Simulation summary

We ran rev-vdW-DF2 on PtPdS4 (P21/c, no. 14) and found that its volumetric mass density is 6.078 g/cm^3, its average distance from each atom to its closest neighbor is 2.194 angstrom, its length of lattice vector a is 7.730 angstrom, its unit-cell edge length b is 5.470 angstrom, its c-axis length is 5.559 angstrom and its lattice angle β of the conventional cell is 92.54 degrees.

When W3MoS2Se6 (Pm, no. 6) (uniaxially strained by +4.5% along [010]) is calculated with GFN1-xTB (tight binding), the V/N is 19.1 Å3/atom.